Simulation summary

tetragonal Ag₅MgEu in I4̄m2, no. 119 by r2SCAN meta-GGA -> Eu-5d N(E_F) per eV per Eu atom 0.83, Eu-4f N(E_F) per eV per Eu atom 0.62, Ag-4d N(E_F) per eV per Ag atom 0.039